At the DFT (r2SCAN) level, cubic K2SiH6 (Fm-3m) shows an average H2 desorption energy for complete release of 0.66 eV per molecule and a theoretical weight loss on complete H2 release of 5.38 %. At the DFT (r2SCAN) level, NiMgH4 (I4/mcm) (remark: the crystal is unstable) shows an average H2 desorption energy for complete release of -0.09 eV per molecule. At the DFT (r2SCAN) level, β-KSiH3 shows an average H2 desorption energy for complete release of 0.57 eV per molecule and a theoretical weight loss on complete H2 release of 4.31 %. At the r²SCANh level, WMg2H8 (I-42m) shows an average H2 desorption energy for complete release of 0.55 eV per molecule and a theoretical weight loss on complete H2 release of 3.35 %. According to DFT (r2SCAN), Be2MgH6 (P2_1/c) has an average H2 desorption energy for complete release of 0.45 eV per molecule and a theoretical weight loss on complete H2 release of 12.50 %. At the DFT (r2SCAN) level, LiFeAlH6 (P312) shows an average H2 desorption energy for complete release of 0.49 eV per molecule and a theoretical weight loss on complete H2 release of 6.31 %. At the DFT (r2SCAN) level, CoNaH4 (P4/mmm) (remark: the crystal is unstable) shows an average H2 desorption energy for complete release of 0.06 eV per molecule. At the r²SCANh level, Mg3Be7H20 (P21) shows an average H2 desorption energy for complete release of 0.45 eV per molecule and a theoretical weight loss on complete H2 release of 12.91 %.